{"formula": "Hf2ReIr", "sg": "#123", "xc": "r²SCAN", "density [g/cm³]": 17.65, "energy above competing phases [meV/atom]": 16, "states at Fermi level [per eV per atom]": 0.25}
{"formula": "LiCuCdSiSe2S2", "sg": "#7", "xc": "r2SCAN+rVV10", "density [g/cm³]": 4.26, "energy above competing phases [meV/atom]": 18, "cohesive energy [eV/atom]": 3.72}
{"formula": "Cs2ZnTe2", "sg": "#115", "xc": "r2SCAN+rVV10", "net moment [μB/atom]": 0.00}
{"formula": "CuZn2AlTe4", "sg": "#121", "xc": "r2SCAN+rVV10", "computed least direct gap [eV]": 1.67}
{"formula": "CuMgAsO4", "sg": "#63", "case": "(010) surface plane", "xc": "r²SCAN", "surface energy [J/m2]": 0.67}
{"formula": "LiCu4Cd10Ga5S20", "sg": "P2", "xc": "r²SCAN", "volume [Å³/atom]": 22.0}
{"formula": "MgTa2O6", "sg": "#141", "xc": "HSE", "net moment [μB/atom]": 0.00}
{"formula": "As2Se3", "sg": "#9", "xc": "HSE", "computed band gap [eV]": 1.89, "measured": "As2Se3 (amorphous): optical gap = 1.76 eV (298 K, Tauc gap)"}
{"formula": "CaLa2S4", "sg": "#122", "case": "(211) surface plane", "xc": "r²SCAN", "surface energy [J/m2]": 0.73}
{"formula": "Na2Se", "sg": "#194", "case": "(11-22) surface plane, against: water", "xc": "r2SCAN+rVV10", "semilocal ionisation energy [eV]": 4.83, "semilocal electron affinity [eV]": 2.53}
{"formula": "La4Au3Ge", "sg": "#25", "xc": "r²SCAN", "energy of formation [eV/atom]": -0.89}
{"formula": "ReRu2Ir", "sg": "#63", "xc": "r²SCAN", "spin polarisation of the current, negative for the minority spin [%]": 0.00, "lowest plasma frequency of any direction [eV]": 4.80, "highest plasma frequency of any direction [eV]": 5.91, "resistivity times mean free path [10⁻¹⁶ Ω m²]": 9.7, "resistivity times mean free path, along the best axis [10⁻¹⁶ Ω m²]": 8.7, "resistivity times mean free path, along the worst axis [10⁻¹⁶ Ω m²]": 13.0}